Calculated properties

Sn on Ga's site with added F near the interface of amorphous HfO2 on amorphous InGaZnO4, 6.2 Å into the amorphous InGaZnO4 from interface 1 by DFT (r2SCAN) (remark: one site in one model; not checked against measurements) => passivation reaction energy (negative if exothermic) exchanging atoms with F2 molecules (Fermi level at mid-gap of amorphous InGaZnO4) -1.98 eV, passivation reaction energy (negative if exothermic) from HF, releasing 1/2 H2 (Fermi level at mid-gap of amorphous InGaZnO4) 0.84 eV
amorphous In-Zn oxide (In:Zn = 2:1), O atom (bonded to 3 In and 1 Zn; 3.31 Å from the defect) at an O vacancy with one H 2.5 Å away (charge -1; as H on metal; the missing O was bonded to 4 In; the metals nearest to the vacant site are In at 1.6 Å, In at 1.9 Å, In at 2.4 Å, In at 2.6 Å and Zn at 3.6 Å) by LAK on r2SCAN geometries (remark: such values missed their lab check; a learned potential made the glass; it may ionize in a larger cell; metals trap two of the electrons, and in HSE06 such forms are almost never as stable as charge +1) => quadrupole coupling C_Q of ¹⁷O 1.74 MHz
clean (10-10)-oriented GaN surface, reaction AlCl3(g) → AlCl2* + Cl* (dissociative adsorption; AlCl2 goes to the N atom and Cl to the Ga atom) at two top atoms that face each other across a trough (bare Ga and bare N), 1.32 nm² cell by transition-state theory on rev-vdW-DF2//r2SCAN+rVV10 (remark: r2SCAN+rVV10 missed its lab check on barriers) => log10 of the rate constant of crossing the barrier in s⁻¹ (from the adsorbed state, 700 °C) 11.0, log10 of the rate constant of crossing the barrier in s⁻¹ (from the adsorbed state, 900 °C) 11.2, log10 of the rate constant of crossing the barrier in s⁻¹ (from the adsorbed state, 1100 °C) 11.4
amorphous InGaZnO4 slab bearing 6.9 OH per square nanometer of surface, band of the Ga-O stretch of OH bonded to Ga (one mode per cell) at the reacting site before the step O-SiH2(NHtBu)* + H2O → O-SiH2(OH)* + tBuNH2 (earlier: SiH2(NHtBu)2 binds at O-H and loses NHtBu as tBuNH2), 1.2 nm² cell by DFT-PBEsol (remark: not checked against measurements; one small patch, and a learned potential made the glass; rough, from few k-points) => infrared intensity (per cell, summed over both in-plane directions) 140 km/mol
bare RuO2(110), ordered monolayer of the carboxylic acid C7H6O2 (R-COOH → RCOO* + H*, R = phenyl, H* on a surface anion), 5.1 molecules per nm², 2 per cell by optB88-vdW on rev-vdW-DF2 geometries (remark: this kind of calculation missed its lab check; r2SCAN+rVV10's magnetism here may be an artefact; such changes were mostly too negative; noisy by about 0.05 eV; not every molecule is bonded to the surface; protons moved, so the layer isn't quite the equation's product; without spin, though the layer may be magnetic) => change in work function on coating -1.71 eV
CH2OH adsorbed on the (321) face of molybdenum already covered with 2.4 cyclopentadienyl ligands per square nanometer, 1.67 nm² cell by RPBE//rev-vdW-DF2 (remark: the same calculation in rev-vdW-DF2 missed its lab check on clean surfaces; the layer has a lower arrangement that the search missed; the clean surface's cell may differ in width) => change in adsorption energy from the clean surface (positive if weaker) 0.95 eV
Hf2Si2O5N2 with an amorphous structure, one triplet O2 molecule by rev-vdW-DF2 on r2SCAN+rVV10 geometries (remark: not checked against measurements; a learned potential made the glass; the search can miss sites where the gas takes an electron or reacts; for the intact gas, which may also react with the glass; may be too low, as a cell with no path isn't counted; in some cells what the saddle joins is unconfirmed, or the gas is partly an ion, which semilocal DFT favours, or some of the gas's spin passes to the glass, or the top is approximate, as no saddle converged) => barrier to permeation (highest point of the easiest path through the glass, relative to the free gas, median over 4 cells) 2.29 eV, barrier to diffusion (highest point of the easiest path through the glass, relative to the lowest site, median over 4 cells) 2.43 eV
monoclinic HfO2, Lu_Hf–Nb_Hf, charge +1, spin 1/2, about C1 symmetry, nucleus: O with 3 Hf at 2.06 to 2.16 Å, 2.65 Å from the atom with the most spin by hybrid DFT (HSE06) (remark: the sign means little, as η is near 1) => quadrupole coupling eQVzz/h of ¹⁷O 1.05 MHz, field-gradient asymmetry η 0.99
alpha-cristobalite SiO2 (101) surface carrying 4.9 × 10¹⁴ single silanols/cm², band of the Si-O stretch of OH bonded to Hf and Si (one mode per cell) at the reacting site before the step O-Hf(OMe)3* + H2S → O-Hf(OMe)2(SH)* + MeOH (earlier: Hf(OMe)4 monomer binds at O-H and loses OMe as MeOH), 1.6 nm² cell by rev-vdW-DF2 (remark: such values missed their lab check in r2SCAN+rVV10) => harmonic wavenumber 821 cm-1
pristine NiSi(010) in the Pnma setting with b as the smallest lattice parameter, surface Si atom (bonded to 4 Ni and Si, and to N of the adsorbate; 0.2 Å above the adsorbate-free surface's top heavy atom) beside reacted SiMe3(NHSiMe3) (split into C3H9Si (on Si) and C3H10NSi (on Si)), coverage 0.44 per nm² by r2SCAN+rVV10 (remark: the thin slab distorts; the surface is metastable, as it has a lower form; other products may be lower) => shortest bond length Si-Ni 2.27 Å, longest bond length Si-Ni 2.48 Å, bond length Si-Si 2.50 Å, bond length Si-N (to the adsorbate) 1.72 Å
4H-SiC (P63mc), Re_C, 4H polytype, quasi-cubic (k) C site, charge +3, Re relaxed off the site, no free-carrier scattering, 1e20 defects/cm³, averaged over directions by PBEsol (partly with r2SCAN force constants) + T-matrix and Boltzmann transport (remark: the same calculation in r2SCAN missed its lab check on dopants that give free carriers; the defect's scattering is probably a little low; from a small supercell, whose images affect the defect strongly) => reduction of the lattice thermal conductivity at 300 K 79 %, added thermal resistivity at 300 K 8.7 m K/kW
interstitial Re in amorphous Ti47N33O20, relaxed from the largest voids, mean over sites by RPBE on r2SCAN geometries (remark: not checked against measurements; a learned potential made the glass) => solution energy (against bulk Re) 2.32 eV
zb-GaN:Sr,Hf with Sr on 12.5% and Hf on 12.5% of cation sites, stress-free, one quasi-random Ga36Sr6Hf6N48 cell by DFT (r2SCAN) (remark: not checked against measurements; sensitive to the k-mesh or electronic state) => energy relative to the wurtzite phase 40.9 meV per formula unit
amorphous In-Zn-O with In:Zn = 1:3, O atom (bonded to 2 In and 2 Zn; 3.50 Å from the defect) at an O vacancy holding two H (charge 0; as two H on metals; the missing O was bonded to 4 Zn; nearest metals Zn at 1.7 Å, Zn at 2.0 Å, Zn at 2.5 Å, Zn at 3.1 Å and Zn at 3.4 Å) by LAK on r2SCAN geometries (remark: such values missed their lab check; a learned potential made the glass; includes a lasting rearrangement of the glass; the sign means little, as η is near 1) => quadrupole coupling C_Q of ¹⁷O 0.99 MHz
6-atom Cu nanocluster on the Si(100)-(2×1) surface whose dimer atoms are each terminated by one Cl, lowest form found, unreacted with the surface by HSE06+D3(BJ)//r2SCAN+rVV10 (remark: the same calculation in r2SCAN+rVV10 missed its lab check; an atom lies within the surface; a larger cell may hold a lower, longer shape; rests on an intact structure that is metastable against reacting with the surface) => energy to split into adsorbed clusters of 4 and 2 atoms 0.85 eV
amorphous Ga-Zn-O with Ga:Zn = 5:1, Ga atom (bonded to 5 O; 3.32 Å from the defect) at interstitial H (charge -1; as H on metal; nearest metals Ga at 1.5 Å, Ga at 2.5 Å, Ga at 2.8 Å, Ga at 2.9 Å and Ga at 2.9 Å) by DFT (r2SCAN) (remark: not checked against measurements; a learned potential made the glass; usually not the lowest form at this charge; includes a lasting rearrangement of the glass; without the cell's charged background, about 0.2 eV higher per unit of positive charge; with the core hole its sign may differ) => initial-state Ga 1s binding-energy shift (relative to its element's mean in the defect-free film) -0.08 eV, initial-state Ga 1s binding-energy shift (relative to the same atom without the defect) -0.17 eV